Task: estimate the DD-PBE0 on HSE06 geometries result for Cu_Si in β-silicon carbide (3C polytype, charge -1, spin 1, about C3v symmetry, nucleus: Cu with 4 C at 1.99 to 2.02 Å, part of the defect and with the most spin) (remark: transition-metal guests' couplings missed their lab check; much of the isotropic part may be the PAW potential's error; the orbital term is left out, and may be large).
Answer: isotropic hyperfine coupling constant a_iso for ⁶³Cu -124 MHz